DFT results

clean NiSi(010) (Pnma setting, b the shortest axis), surface Ni atom (bonded to 5 Si, and to Zn of the adsorbate; 0.1 Å below the adsorbate-free surface's top heavy atom) beside intact adsorbed ZnEt2, adsorbed at a surface density of 0.44 × 10¹⁴ per cm²; r²SCAN ΔSCF on r²SCAN+rVV10 geometries (remark: its lab check passed, but had no case like this; the thin slab distorts; the surface is metastable, as it has a lower form; its calibration, in a metal, may not carry over; at best metastable, as a reacted form is lower); BE(Ni 2p3/2) relative to the Fermi edge with single-line experimental calibration: 853.00 eV